non-crystalline InGaZnO<sub>4</sub>, O atom (bonded to 3 Ga; to 1 In and 2 Ga without the defect; 3.70 Å from the defect) at an O vacancy holding one H (charge -1; as H on metal; the missing O was bonded to 3 In and 1 Ga; nearest metals Ga at 1.5 Å, Zn at 1.9 Å, Ga at 2.2 Å, Zn at 3.2 Å and Ga at 3.3 Å) / r²SCAN (remark: such values missed their lab check; a learned potential made the glass; metals trap two of the electrons, and in HSE06 such forms are almost never as stable as charge +1) / C_Q(¹⁷O): 4.51 MHz / EFG asymmetry parameter η: 0.34
amorphous Ga-Zn-O with Ga:Zn = 1:1, O atom (bonded to 3 Ga at 1.81 to 1.93 Å), defect-free, quenched sample 1 / LAK on r2SCAN geometries (remark: such values missed their lab check; a learned potential made the glass) / C_Q(¹⁷O): 4.87 MHz
amorphous phase of In-Ga-Zn-O with 4:2:3 cation stoichiometry, O atom (bonded to 3 In and 1 Ga; 3.89 Å from the defect) at interstitial H (charge -1; as H on metal; nearest metals In at 1.8 Å, In at 2.1 Å, Zn at 2.5 Å, Ga at 2.5 Å and Zn at 3.2 Å) / LAK on r2SCAN geometries (remark: such values missed their lab check; a learned potential made the glass; usually not the lowest form at this charge; the sign means little, as η is near 1) / C_Q(¹⁷O): 0.89 MHz
non-crystalline Ga<sub>2</sub>O<sub>3</sub>, O atom (bonded to 3 Ga; 3.65 Å from the defect) at an O vacancy (charge 0; the missing O was bonded to 3 Ga; nearest metals Ga at 1.4 Å, Ga at 1.5 Å, Ga at 2.3 Å, Ga at 3.2 Å and Ga at 3.6 Å) / HSE06 on r2SCAN geometries (remark: such values missed their lab check; a learned potential made the glass) / C_Q(¹⁷O): 5.77 MHz
amorphous phase of In-Ga-Zn-O with 2:1:1 cation stoichiometry, O atom (of a hydroxyl; neighbours Ga at 2.06 Å (which has 5 O), In at 2.12 Å (5 O), Zn at 2.21 Å (4 O); H at 0.980 Å; 0.98 Å from the defect) at interstitial H (charge -1; as a hydroxyl; nearest metals In at 2.5 Å, Zn at 2.6 Å, Ga at 2.6 Å, In at 2.6 Å and In at 3.0 Å) / HSE06 on r2SCAN geometries (remark: such values missed their lab check; a learned potential made the glass; it may ionize in a larger cell; metals trap two of the electrons, and in HSE06 such forms are almost never as stable as charge +1; includes a lasting rearrangement of the glass) / C_Q(¹⁷O): -5.02 MHz / EFG asymmetry parameter η: 0.32
amorphous phase of In-Ga-Zn-O with 2:2:1 cation stoichiometry, O atom (bonded to 3 In and 1 Ga at 1.94 to 2.36 Å), defect-free, quenched sample 1 / LAK on r2SCAN geometries (remark: such values missed their lab check; a learned potential made the glass) / C_Q(¹⁷O): 2.72 MHz
amorphous phase of In-Ga-Zn-O with 1:1:2 cation stoichiometry, O atom (bonded to 1 In and 2 Ga; 3.37 Å from the defect) at interstitial H (charge +1; as a hydroxyl; nearest metals Zn at 2.2 Å, Zn at 2.5 Å, In at 2.6 Å, In at 2.8 Å and In at 2.8 Å) / r²SCAN (remark: such values missed their lab check; a learned potential made the glass) / C_Q(¹⁷O): -3.95 MHz / EFG asymmetry parameter η: 0.60
amorphous In-Ga-O with In:Ga = 1:1, O atom (bonded to 4 In at 2.18 to 2.35 Å), defect-free, quenched sample 1 / HSE06 on r2SCAN geometries (remark: such values missed their lab check; a learned potential made the glass) / C_Q(¹⁷O): 1.90 MHz